| Formula | Space group | System | Theory | Remark | Highest phonon wavenumber at q = 0 (without LO–TO splitting) [1/cm] |
|---|---|---|---|---|---|
| L12 FePt3 | Pm-3m, no. 221 | -1.5% strain applied along the [110] axis | MEAM (force field) | not the ground state; without LO-TO splitting | 221 |
| CaZrSi2O7 | C2, no. 5 | - | r²SCAN+D3(BJ) | without LO-TO splitting | 1045 |
| Ir2NiAgAl4 | Cmmm, no. 65 | - | MACE-MPA-0 (machine-learned potential) | without LO-TO splitting | 354 |
| FeCoNi2 | P4/mmm | +1% biaxial strain in the (001) plane | MACE-MPA-0 (machine-learned potential) | without LO-TO splitting | 249 |
| TaCuSi2 | P4/nmm, no. 129 | - | DFT-r2SCAN | without LO-TO splitting | 384 |
| Hg2CuSbS4 | I-42m, no. 121 | - | DFT-HSE06 | without LO-TO splitting | 274 |
| Mo3In | P4/mmm, no. 123 | - | DFT-PBEsol | without LO-TO splitting | 269 |
| BaSnWO6 | P312, no. 149 | - | DFT-r2SCAN | without LO-TO splitting | 781 |
| CrMo2Co6Zn3 | Cmmm | on the lattice of CrMo2Ir6Zn3 | DFT-r2SCAN | without LO-TO splitting | 232 |
| TiV2SiC4 | P3m1 | - | DFT-HSE06 | doubtful; without LO-TO splitting | 738 |
| MgHg3SeTe3 | R3m | on the lattice of MgCd3SeTe3 | PET-MAD-S 1.6 (machine-learned potential) | without LO-TO splitting | 265 |
| TiN | P-62m | - | DFT-PBEsol | without LO-TO splitting | 709 |